MACE-MPA-0 (machine-learned potential) run on In4NP3 in P3m1 finished: enthalpy of formation = -0.1 eV atom⁻¹
hybrid DFT (HSE06) run on monoclinic Cd2SnTl2Te4 in C2/m, #12 finished: theoretical minimum direct band gap = 1.509 eV
SevenNet-l3i5 (machine-learned potential) run on triclinic Zn2Cd2Mg2SeS5 in P1, #1 finished: atomic volume = 24 Å^3/atom
r²SCAN+D4+SOC run on tetragonal ordered Cs0.5Rb0.5CdP in P4mm, #99, -1.6% biaxial strain in the (001) plane finished: atomic volume = 28 Å^3/atom
rSCAN run on Ti2AlSb3 in P-4m2 finished: enthalpy of formation = -0.4 eV atom⁻¹
DFT (LDA) run on ScPdCuSn in F-43m (remark: doubtful: it includes the strain energy of another functional's geometry) finished: enthalpy of formation = -0.6 eV atom⁻¹
MACE-MPA-0 (machine-learned potential) run on tetragonal GaLa3O in P4/mmm, #123 (remark: doubtful: it relaxed to a cell whose proportions differ from the given one's by over 8%) finished: C44 = 28.66 GPa, Poisson's ratio (Voigt–Reuss–Hill average) = 0.336, longitudinal wave speed cL in a polycrystal = 3.587 km s⁻¹, polycrystalline transverse sound velocity = 1.782 km s⁻¹, Debye characteristic temperature from elastic data = 205.4 K
DFT (r2SCAN) run on tetragonal In2CdSiAs4 in I-42m, #121 finished: atomic volume = 26 Å^3/atom
DFT (PBEsol) run on tetragonal Ag2RuSc3 in P4/mmm, #123 finished: C33 = 135.6 GPa, C44 = 49.10 GPa, Poisson's ratio (Voigt–Reuss–Hill average) = 0.330, longitudinal wave speed cL in a polycrystal = 4.856 km s⁻¹, polycrystalline transverse sound velocity = 2.447 km s⁻¹, Debye characteristic temperature from elastic data = 311.0 K
hybrid DFT (HSE06) run on rhombohedral ordered AgSn0.5Ge0.5Br3 in R3, #146, -4.5% uniaxial strain along [0001] finished: atomic volume = 33 Å^3/atom
SOGGA run on InCu in P63/mmc, at 5 GPa (remark: without LO-TO splitting) finished: ω_max(Γ) = 283 cm-1
MACE-MPA-0 (machine-learned potential) run on RhGeO4 in Cmmm (remark: without LO-TO splitting) finished: ω_max(Γ) = 679 cm-1